DFT results

With N12, we obtain for LaPt$_2$Zn$_2$ (space group I4/mmm) a lowest Γ-point phonon frequency excluding acoustic modes (imaginary reported as negative) of 69.97 cm-1.

With DFT-PBEsol, we obtain for Ag$_2$AuIn (space group P4/mmm) a lowest Γ-point phonon frequency excluding acoustic modes (imaginary reported as negative) of 82.08 cm-1.

With SevenNet-l3i5 (machine-learned potential), we obtain for FePd$_5$ (space group P4/mmm) a lowest Γ-point phonon frequency excluding acoustic modes (imaginary reported as negative) of 50.34 cm-1.

Calculations on Si$_2$H$_2$Cl$_4$ (space group P2$_1$/c) (at 1 GPa) with HSE06+D3 yield a lowest Γ-point phonon frequency excluding acoustic modes (imaginary reported as negative) of 38.13 cm-1.

With PET-OMat-S (machine-learned potential), we obtain for Ca$_2$CuGa$_3$Al$_4$ (space group P$\bar{4}$m2) a lowest Γ-point phonon frequency excluding acoustic modes (imaginary reported as negative) of 41.71 cm-1.

With PET-OMAD-S (machine-learned potential), we obtain for InGa3Al2N6 (space group C222) a lowest Γ-point phonon frequency excluding acoustic modes (imaginary reported as negative) of 138.1 cm-1.

Calculations on BaAs$_2$F$_8$ (space group C2/m) with PET-MAD-S 1.6+D3(BJ) (machine-learned potential) yield a lowest Γ-point phonon frequency excluding acoustic modes (imaginary reported as negative) of 23.00 cm-1.

Calculations on TaMnCu6 (space group P4/mmm) with rVV10 yield a lowest Γ-point phonon frequency excluding acoustic modes (imaginary reported as negative) of -63.46 cm-1.

With PET-OMat-S (machine-learned potential), we obtain for TaIr$_2$ (space group Cmcm) a lowest Γ-point phonon frequency excluding acoustic modes (imaginary reported as negative) of 64.85 cm-1.

With MACE-MPA-0+D3(BJ) (machine-learned potential), we obtain for Al$_2$TeSe (space group P$\bar{6}$m2) a lowest Γ-point phonon frequency excluding acoustic modes (imaginary reported as negative) of 23.06 cm-1.

Calculations on Zr$_5$Al$_2$Si$_3$ (space group R$\bar{3}$m) with PET-OMat-S (machine-learned potential) yield a lowest Γ-point phonon frequency excluding acoustic modes (imaginary reported as negative) of 58.48 cm-1.

With PET-MAD-S 1.6 (machine-learned potential), we obtain for MgBeZn$_4$S$_6$ (space group Cm) a lowest Γ-point phonon frequency excluding acoustic modes (imaginary reported as negative) of 78.42 cm-1.

Calculations on Cr$_2$S$_3$Se (space group P3m1) with PET-OMat-S+D3(BJ) (machine-learned potential) yield a lowest Γ-point phonon frequency excluding acoustic modes (imaginary reported as negative) of 38.11 cm-1.

Calculations on Sr2CoGe (space group R3m) with hybrid DFT (HSE06) yield a lowest Γ-point phonon frequency excluding acoustic modes (imaginary reported as negative) of 71.55 cm-1.

With DFT-PBEsol, we obtain for Pd$_4$AuCuSn$_2$ (space group Pmmm) ((001) biaxial strain, ε = -1.5%) a lowest Γ-point phonon frequency excluding acoustic modes (imaginary reported as negative) of 54.58 cm-1.

Calculations on RuNiPt6 (space group I4/mmm) with MACE-MPA-0 (machine-learned potential) yield a lowest Γ-point phonon frequency excluding acoustic modes (imaginary reported as negative) of 79.31 cm-1.

Calculations on CdNi$_2$Al (space group P4/mmm) with hybrid DFT (HSE06) yield a lowest Γ-point phonon frequency excluding acoustic modes (imaginary reported as negative) of 116.7 cm-1.

Calculations on Pd$_3$NiZn$_2$ (space group P4/mmm) with DFT-PBEsol yield a lowest Γ-point phonon frequency excluding acoustic modes (imaginary reported as negative) of 102.0 cm-1.

With MACE-MPA-0 (machine-learned potential), we obtain for Ru$_2$NiSi$_2$ (space group I4mm) a lowest Γ-point phonon frequency excluding acoustic modes (imaginary reported as negative) of 89.60 cm-1.

With PET-OMat-S (machine-learned potential), we obtain for Ni$_5$Al$_6$ (space group Immm) a lowest Γ-point phonon frequency excluding acoustic modes (imaginary reported as negative) of 135.2 cm-1.

Calculations on C$_{10}$H$_{16}$N$_2$O$_2$ (space group P$\bar{1}$) (at 1 GPa) with r2SCAN+D3(BJ) yield a lowest Γ-point phonon frequency excluding acoustic modes (imaginary reported as negative) of 81.85 cm-1.

Calculations on P2TeSeS (space group C2/m, #12) with PET-OMat-S+D3(BJ) (machine-learned potential) yield a lowest Γ-point phonon frequency excluding acoustic modes (imaginary reported as negative) of 18.02 cm-1.

With PET-OMat-S (machine-learned potential), we obtain for HfIr$_7$ (space group Fm$\bar{3}$m) a lowest Γ-point phonon frequency excluding acoustic modes (imaginary reported as negative) of 90.08 cm-1.

With hybrid DFT (HSE06), we obtain for TiMn$_4$Mo (space group F$\bar{4}$3m) a lowest Γ-point phonon frequency excluding acoustic modes (imaginary reported as negative) of 118.5 cm-1.

With DFT-PBEsol, we obtain for Pb$_2$Cu$_2$ZnO$_2$S$_2$ (space group I4/mmm) a lowest Γ-point phonon frequency excluding acoustic modes (imaginary reported as negative) of -34.77 cm-1.

With DFT-PBEsol, we obtain for Ti$_2$Nb$_2$IrCu (space group P4/mmm) a lowest Γ-point phonon frequency excluding acoustic modes (imaginary reported as negative) of 95.10 cm-1.

With PBEsol+U, we obtain for AuScO$_2$ (space group R$\bar{3}$m) a lowest Γ-point phonon frequency excluding acoustic modes (imaginary reported as negative) of 111.2 cm-1, a mean clamped-ion dielectric constant of 7.725 and a directionally averaged long-wavelength refractive index of 2.779.

Calculations on SrSnS2 (space group R-3m) with DFT-PBEsol yield a lowest Γ-point phonon frequency excluding acoustic modes (imaginary reported as negative) of 59.83 cm-1.

Calculations on Sr$_2$PdAl (space group R3m) with DFT-PBEsol yield a lowest Γ-point phonon frequency excluding acoustic modes (imaginary reported as negative) of 68.55 cm-1.

With EAM (force field), we obtain for Fe$_2$PdNi$_5$ (space group Pmmm) a lowest Γ-point phonon frequency excluding acoustic modes (imaginary reported as negative) of 125.2 cm-1.

Calculations on Y$_2$MnRu$_2$ (space group Immm) with DFT-PBEsol yield a lowest Γ-point phonon frequency excluding acoustic modes (imaginary reported as negative) of 108.7 cm-1.

With PET-OMat-S (machine-learned potential), we obtain for Hf$_2$Fe$_6$B (space group Fm$\bar{3}$m) a lowest Γ-point phonon frequency excluding acoustic modes (imaginary reported as negative) of 59.02 cm-1.